DFT results

formula  space group  case  functional  remark  b(⁹¹Zr) (axial hf coupling, A∥ = a + 2b) [MHz]
monoclinic ZrO2  P21/c  Cl on O's site next to Si on Zr's site, charge 0, spin 1/2, on the O site with 3 Zr at a mean 2.09 Å, about C1 symmetry, nucleus: Zr with 6 O at 2.11 to 2.30 Å and 1 Cl at 2.54 Å, with the most spin  PBEsol on HSE06 geometries  hardly checked against measurements for such a metal; this charge is never the stable one; the orbital term is left out, and may be large; the isotropic part lacks core polarization  -8.93
HfZrO4  Pc  La on Hf's site next to interstitial H, polar orthorhombic phase, Hf and Zr in alternate (001) planes, charge -1, spin 1/2, about C1 symmetry, nucleus: Zr with 7 O at 2.07 to 2.30 Å, with the most spin  HSE06  hardly checked against measurements for such a metal; this charge is never the stable one; the orbital term is left out, and may be large; the isotropic part lacks core polarization  -16.3
monoclinic HfO$_{2}$  P2$_{1}$/c  Zr–Sn complex ($\mathrm{Zr_{Hf}}$–$\mathrm{Sn_{Hf}}$), charge -1, spin 1/2, about C1 symmetry, nucleus: Zr with 7 O at 2.02 to 2.27 Å, part of the defect, 3.87 Å from the atom with the most spin  HSE06  this charge is never the stable one; the isotropic part lacks core polarization  -0.94
ZrSiO4  I41/amd  F on O's site next to P on Si's site, charge -1, spin 1/2, about C1 symmetry, nucleus: Zr with 7 O at 2.14 to 2.33 Å and 1 F at 2.18 Å, with the most spin  DD-PBE0 on HSE06 geometries  hardly checked against measurements for such a metal; this charge is never the stable one; the orbital term is left out, and may be large; the isotropic part lacks core polarization  12.0